Simulation summary

[r²SCAN-D4//ωB97X-D3(BJ)] reaction Se(CF3)Cl(g) + e⁻ → SeCl⁻(g) + CF3(g) (remark: not checked against measurements): thermochemical reaction threshold ΔE(0 K) = 0.03 eV
[ωB97M-V//ωB97X-D3(BJ)] the gas-phase dissociative electron attachment e⁻ + ZnMeF → ZnMe + F⁻ (remark: not checked against measurements): thermochemical reaction threshold ΔE(0 K) = 2.19 eV
[CCSD(T)//ωB97X-D3(BJ)] dissociative electron attachment to gas-phase MoOCl(OH) yielding MoO(OH)⁻ + Cl (remark: not checked against measurements; some of this molecule's thresholds have a large triples correction): thermochemical reaction threshold ΔE(0 K) = 3.21 eV
[B2GP-PLYP-D3(BJ)//ωB97X-D3(BJ)] gas-phase dissociative electron attachment e⁻ + Se(NH2)(NEtMe) → Se(NH2)⁻ + NEtMe (remark: not checked against measurements): thermochemical reaction threshold ΔE(0 K) = 0.62 eV
[CCSD(T)//ωB97X-D3(BJ)] the gas-phase ion-pair formation e⁻ + MgH(NEtMe) → Mg(NEtMe)⁺ (rearranged) + H⁻ + e⁻ (remark: not checked against measurements): thermochemical reaction threshold ΔE(0 K) = 8.88 eV
[ωB97M-V//ωB97X-D3(BJ)] gas-phase dissociative electron attachment e⁻ + Si(allyl)(OMe)3 → Si(allyl)(OMe)2⁻ (rearranged) + OCH3 (remark: not checked against measurements): thermochemical reaction threshold ΔE(0 K) = 3.80 eV
[PBE0-D3(BJ)//ωB97X-D3(BJ)] gas-phase dissociative electron attachment e⁻ + SiH3(CH2SiMe3) → SiH3⁻ + CH2SiMe3 (remark: not checked against measurements): thermochemical reaction threshold ΔE(0 K) = 2.31 eV
[B2GP-PLYP-D3(BJ)//ωB97X-D3(BJ)] gas-phase dissociative electron attachment e⁻ + ZnCpCl → ZnCl⁻ + Cp (remark: not checked against measurements): thermochemical reaction threshold ΔE(0 K) = 0.82 eV